Formula	Case	Method	Remark	Anisotropic component (A∥ − A_iso)/2 of the ⁹¹Zr hyperfine tensor [MHz]
monoclinic zirconium dioxide	Ti-on-Zr substitution adjacent to an O interstitial, charge -1, spin 1/2, about C1 symmetry, nucleus: Zr with 8 O at 2.07 to 2.36 Å, 2.2 Å from the atom with the most spin	DD-PBE0 on HSE06 geometries	this charge is never the stable one; the isotropic part lacks core polarization	0.50